DFT results

According to DFT (r2SCAN), orthorhombic Nb2CN (Pnnm) (remark: doubtful: it includes the strain energy of another functional's geometry) has an excess enthalpy over a mechanical mixture of P63/mmc NbN and P63/mmc NbC of -9.214 meV atom⁻¹.